crystal & space group & measured & method & E_form [eV/atom] \\
\hline
tetragonal Cu1 H3 K1 & I4/mmm, No. 139 & - & DFT-r2SCAN & -0.1 \\
orthorhombic Ge3 Y1 & Cmcm, No. 63 & - & r²SCAN+rVV10 & -0.3 \\
Na2S2O8 & P-1 & - & DFT-r2SCAN & -1.5 \\
vacancy-ordered double perovskite rubidium hexachlorozirconate & - & - & r²SCAN+rVV10 & -2.3 \\
Li2Ga2Al & R-3m & - & DFT-r2SCAN & -0.2 \\
tetragonal Se1 Sr2 & P4/nmm, No. 129 & - & DFT-PBE & -1.3 \\
orthorhombic La1 P1 S1 & Pnma, No. 62 & - & DFT-r2SCAN & -1.9 \\
tetragonal zirconium(II) hydride & - & formation enthalpy = -38.9 kcal/mol (298 K, oxygen combustion calorimetry) & DFT-r2SCAN & -0.6 \\
triclinic C2 Ca1 Li3 & P-1, No. 2 & - & DFT-r2SCAN & 0.0 \\
orthorhombic P1 S1 Se2 Tl1 & Cmmm, No. 65 & - & r²SCAN+rVV10 & -0.2 \\
monoclinic Na2 O3 Ti1 & C2/c, No. 15 & Na2 O3 Ti1 (phase not stated): formation enthalpy = -1551.6 kJ/mol, or -2.6802 eV/atom (298.15 K) & r²SCAN+rVV10 & -2.7 \\
cubic Ca2 Cd1 Pt1 & Fm-3m, No. 225 & - & DFT-r2SCAN & -0.6 \\
orthorhombic Al1 Mo1 Nb2 Zr2 & Cmcm, No. 63 & - & DFT-r2SCAN & -0.2 \\
orthorhombic lithium metaborate & Pmc21, No. 26 & LiBO2 (P21/c): formation enthalpy = -1032.2 kJ/mol (298.15 K) & DFT-HSE06 & -2.4 \\
cubic N4 Sc2 W1 & Fd-3m, No. 227 & - & DFT-r2SCAN & -1.4 \\
hexagonal N2 Sn1 Ta1 & P63/mmc, No. 194 & - & DFT-r2SCAN & -0.5 \\
hexagonal Hg1 S3 Zn2 & P61, No. 169 & - & r²SCAN+rVV10 & -0.7 \\
cubic Cs1 H3 Sr1 & Pm-3m, No. 221 & - & DFT-r2SCAN & -0.5 \\
rhombohedral Nb2 S4 Sn1 & R-3m, No. 166 & - & DFT-r2SCAN & -1.1 \\
rhombohedral Co1 Cu1 Mn2 O6 & R3, No. 146 & - & r²SCAN+U & -1.5 \\
monoclinic Ac2 Ra1 S3 Te3 & P21/m, No. 11 & - & r²SCAN+rVV10 & -1.9 \\
triclinic Ce1 Cl2 F6 & P-1, No. 2 & - & r²SCAN+rVV10 & -2.4 \\
NaPbSnH & P3m1 & - & DFT-r2SCAN & 0.0 \\
K3CuMo2O8 & C2/c & - & DFT-r2SCAN & -2.0 \\
monoclinic Ge1 Hf1 Sb2 Te6 & Cm, No. 8 & - & r²SCAN+rVV10 & -0.3 \\
monoclinic Nb2 O8 Sc1 Tb1 & P2, No. 3 & - & DFT-PBEsol & -3.2 \\
monoclinic tungsten(IV) selenide & C2/m, No. 12 & WSe2 (P63/mmc): formation enthalpy = -185.3 kJ/mol (298 K) & rev-vdW-DF2 & -0.5 \\
tetragonal La2 S4 Sn1 & I-42d, No. 122 & - & r²SCAN+rVV10 & -1.9 \\
orthorhombic H4 Mg1 Sr1 & Cmc21, No. 36 & - & DFT-r2SCAN & -0.5 \\
Bi2Te & P-3m1 & - & r²SCAN+rVV10 & 0.0 \\
cubic Bi12 O20 Th1 & I23, No. 197 & - & DFT-r2SCAN & -1.5 \\
trigonal K1 La2 O11 Ta3 & P321, No. 150 & - & DFT-r2SCAN & -3.2 \\